Calculated properties

With PET-OMat-S (machine-learned potential), we obtain for Sn₂CuAu₇Ag (space group Cm) (-1.5% [100] uniaxial strain) a total energy per atom referenced to zero strain of 0.456 meV/atom and a uniaxial stress σ (positive in tension) of -0.484 GPa.

With PBEsol+DMFT, we obtain for AlZnCo₂Rh₂Ti₂ (space group Imma) a largest long-lived d-shell local moment in the paramagnetic state of 0.287 μB, a maximum instantaneous local moment of a d shell of 1.579 μB and a quasi-particle mass in units of the bare band mass of 1.414.

Calculations on LiNbO3-type zinc metagermanate (-2.4% biaxial strain parallel to (112̄0), zero out-of-plane strain) with r2SCAN meta-GGA yield a mean distance to the closest neighbouring atom of 1.867 Å, a minimum first-shell distance around O of 1.843 Å and a maximum distance from O to its first-shell neighbors of 1.952 Å.

With r2SCAN+D3(BJ), we obtain for GeTiSe3 (space group R-3) (at 3 GPa) a length of lattice vector a of 6.283 Å, a lattice parameter c of 18.57 Å, a calculated density of 5.609 g/cc, a mean distance to the closest neighbouring atom of 2.406 Å, a minimum first-shell distance around Ti of 2.593 Å and a maximum distance from Ti to its first-shell neighbors of 2.598 Å.